Computed values

GeSi2 (space group P-3m1, no. 164), cobalt on the silicon site (next to 1 Ge and 3 Si), biaxial ε∥ = -1.2% in (0001) ({111} in cubic indices), 1/36 substitution | r2SCAN+rVV10 (remark: doubtful) | substitutional energy 1.62 eV